Simulation summary

Crystal	Symmetry	System	Theory	Remark	Result
rutile GeO2	P42/mnm	Sc on Ge's site, charge 0, spin 1/2, about Cs symmetry, nucleus: Sc with 6 O at 1.96 to 2.16 Å, part of the defect, 2.16 Å from the atom with the most spin	PBEsol on HSE06 geometries	-	spin density integrated over the atom's Voronoi cell -0.006 electrons
bare Mo(110)	-	band of the W-F stretch of F bonded to W (one mode per cell) at the reacting site before the step WF4* → WF3* + F* (earlier: WF6 dissociates at its bond to F, then the fragment gives F to the face), 1.1 nm² cell	rev-vdW-DF2	such values missed their lab check in r2SCAN+rVV10	harmonic wavenumber 637 1/cm
adsorbed WF₆ on an unsupported MoSe₂ monolayer	-	adsorbed as the whole molecule, 0.66 per square nanometre	r²SCAN+rVV10	-	sum of the net atomic Bader charges over the adsorbate -0.05 e; adsorbate-induced shift of the vacuum level 0.02 eV
unmodified copper (110)	-	ordered monolayer of the amine C10H6F17N (R-NH2 → RNH2*, R = 1H,1H,2H,2H-perfluorodecyl), molecules packed at 3.19 per nm², 2 to a cell	r²SCAN+rVV10 on rev-vdW-DF2 geometries	not checked against measurements	bare-surface work function Φ_0 4.56 eV
alpha-aluminum(III) oxide	-	Hf–Hf defect pair (Hf_{Al}–Hf_{Al}), charge 0, spin 1, about Ci symmetry, nucleus: O with 2 Al at 1.77 to 1.86 Å and 2 Hf at 2.07 to 2.11 Å, 2.07 Å from the atom with the most spin, mean of 2 alike	PBEsol on HSE06 geometries	the ground state is unsure; the sign means little, as η is near 1	eQV_zz/h at the ¹⁷O nucleus -1.73 MHz
amorphous oxide of In and Ga in the atomic ratio 1:2	-	O atom (bonded to 3 Ga at 1.87 Å), undefected host, quenched structure no. 7	HSE06 on r²SCAN geometries	such values missed their lab check; a learned potential made the glass	nuclear quadrupole coupling constant C_Q of ¹⁷O 6.52 MHz
fluorinated rutile SnO2(110), with 9.3 F per nm²	-	ligand transfer F* + HCl → Cl* + HF, which hands Cl to a top Sn atom (originally bonded to 5 O and 1 F), 1.29 nm² cell	RPBE//r²SCAN+rVV10	not checked against measurements; sensitive to the slab's thickness	pre-reaction adsorption energy, negative for a bound state 0.03 eV; energy of the separated products relative to the separated reactants -0.08 eV; energy of the adsorbed product state with respect to the separated reactants -0.05 eV; ΔE_des of the gaseous product -0.03 eV
Ru at the Ir(111)/TaN(0001) coincidence interface with Ta-terminated WC-type TaN	-	ground-state solute site, one solute per 1.02 nm² of interface, lattice-matched at 16:13 surface cells with a 13.9° twist, TaN strained by 2.7% and 2.7%	r2SCAN meta-GGA	an idealized interface, with no sites tried inside the TaN	shortest Ru-Ir distance from the solute 2.65 angstrom; q_Bader of the Ru solute 0.36 e; atomic magnetic moment of the Ru solute, Hirshfeld partitioning 0.00 μ_B; Ru solute Voronoi volume 13.9 Å^3
amorphous oxide of In and Zn in the atomic ratio 1:5	-	Zn atom (bonded to 4 O at 1.94 to 2.03 Å), undefected host, quenched structure no. 3	HSE06 on r²SCAN geometries	such values missed their lab check; a learned potential made the glass	electric quadrupole interaction constant C_Q(⁶⁷Zn) 11.1 MHz
baddeleyite (zirconium(IV) oxide)	-	Nb–H defect pair (Nb_{Zr}–Hᵢ), charge -1, spin 1/2, about C1 symmetry, nucleus: Nb with 1 H at 1.77 Å and 7 O at 2.08 to 2.34 Å, part of the defect and with the most spin	HSE06 hybrid DFT	transition-metal guests' couplings missed their lab check; much of the isotropic part may be the PAW potential's error; the PAW potential put a test molecule's isotropic part far off; the orbital term is left out, and may be large	⁹³Nb Fermi contact hyperfine coupling a_iso -309 MHz
4H-carborundum	P6₃mc	Be–H defect pair (Be_{Si}–Hᵢ), 4H polytype, charge 0, spin 1/2, on the quasi-cubic site of Si, about C1 symmetry, nucleus: C with 3 Si at 1.86 to 1.87 Å and 1 Be at 1.93 Å, with the most spin	DD-PBE0 on HSE06 geometries	-	¹³C Fermi contact term a 22.0 MHz; dipolar part of the ¹³C hyperfine interaction, (A∥ − A_iso)/2 24.1 MHz; spin density integrated over the atom's Voronoi cell 0.239 electrons
amorphous In2O3	-	H atom (neighbours In at 1.81 Å (which has 4 O), In at 2.27 Å (5 O); nearest O at 2.47 and 2.49 Å; H at 2.12 Å) at an O vacancy holding two H (charge 0; as two H on metals; the missing O was bonded to 4 In; nearest metals In at 2.0 Å, In at 2.2 Å, In at 2.3 Å, In at 2.4 Å and In at 3.3 Å)	LAK on r²SCAN geometries	such values missed their lab check, which had only other elements; a learned potential made the glass	C_Q(²H) 0.058 MHz; EFG asymmetry parameter η 0.06
amorphous In-Zn oxide (In:Zn = 5:1)	-	O atom (bonded to 3 In; 2.88 Å from the defect) at interstitial H (charge -1; as a hydroxyl; nearest metals In at 2.7 Å, In at 2.7 Å, In at 2.9 Å, In at 3.3 Å and In at 3.3 Å)	r2SCAN meta-GGA	not checked against measurements; a learned potential made the glass; metals trap two of the electrons, and in HSE06 such forms are almost never as stable as charge +1; includes a lasting rearrangement of the glass; without the cell's charged background, about 0.2 eV higher per unit of positive charge; with the core hole its sign may differ	initial-state O 1s core-level shift (CLS) from the mean O binding energy in the defect-free film -0.32 eV; change in the atom's initial-state O 1s binding energy on introducing the defect -0.04 eV
aqueous [Cu(C6H8N3O2)(H2O)4]⁺	-	octahedral, doublet, ligand bound by 1 amine N and 1 ring N, protonated at ring N; ligand, in any protonation state: L-histidinate	B3LYP-D4/C-PCM with no outer waters	-	bond distance from Cu to the endocyclic N atom of the ligand 1.978 angstrom; copper–amine nitrogen bond length 2.034 angstrom; length of the shortest Cu–OH₂ bond 2.076 angstrom; maximum Cu–O(water) bond length 2.432 angstrom
zinc monoxide (ZnO)	P6₃mc	wurtzite phase, strained uniaxially along the (10-10) normal, zero transverse strain	r2SCAN meta-GGA	-	energy relative to the unstrained structure at 1.2% tensile strain 1.2 meV per atom; energy relative to the unstrained structure at 3% tensile strain 7.2 meV per atom; energy relative to the unstrained structure at 6% tensile strain 27.7 meV per atom; energy relative to the unstrained structure at 9% tensile strain 60.5 meV per atom; energy relative to the unstrained structure at 12% tensile strain 104.4 meV per atom; energy relative to the unstrained structure at 15% tensile strain 156.8 meV per atom
FE Hf₀.₅Zr₀.₅O₂ (orthorhombic, Pca21, (001) orientation) contacted on both sides by ZrN(001) electrodes shorted together	-	8 cation planes thick, ordered alloy, rock-salt ZrN strained to fit the film, abrupt single-domain model, polarization counted from cubic fluorite, polarized from bottom to top, with one O moved from the film's outermost layer into the electrode at the bottom interface, one per 53 Å², neutral cell	r²SCAN+rVV10	this method missed its lab check; the defect may be spread over several sites; includes a slide or shear of the stack; includes the electrode's rearranging	reaction energy for oxygen transfer from the film into the electrode 3.42 eV